Ba2CaHfZr2O9 in Amm2; SevenNet-l3i5 (machine-learned potential) (remark: doubtful: the cell and its end members may not have kept one structure); energy of mixing from Ba2CaHf3O9 and Ba2CaZr3O9 in the Amm2 structure: -0.729 meV/atom